Compound & Case & Functional & Range of the isomer shifts of ¹²¹Sb's sites [mm/s] & Quadrupole coupling of ¹²¹Sb [mm/s] \\
\hline
half-Heusler ZrRhSb & element: Sb & r2SCAN+rVV10 & 0.00 & 0.00 \\